Computed values

| formula | space group | case | theory | remark | result |
|---|---|---|---|---|---|
| AlN | - | Fe_{Al} center, charge +1, spin 2, about C3v symmetry, nucleus: Al with 4 N at 1.87 to 1.90 Å, 3.14 Å from the atom with the most spin, mean of 6 alike | PBEsol on HSE06 geometries | the sign means little, as η is near 1 | quadrupole coupling eQVzz/h of ²⁷Al -2.56 MHz |
| α-Al₂O₃ | R3̄c, no. 167 | nearest-neighbor La_{Al}–La_{Al} pair, charge -1, spin 1/2, about C1 symmetry, nucleus: Al with 6 O at 1.81 to 1.99 Å, 3.86 Å from the atom with the most spin | DD-PBE0 on HSE06 geometries | - | quadrupole coupling eQVzz/h of ²⁷Al -5.57 MHz; net spin on the atom (in its Voronoi cell) 0.009 electrons |